First-principles data

Ag2UO4 (I4/mmm) by LDA → calculated VBM–CBM gap 0.70 eV
B<sub>2</sub>NAs (P-4m2), uniaxially strained by +0.8% along [001] by LDA → calculated VBM–CBM gap 0.00 eV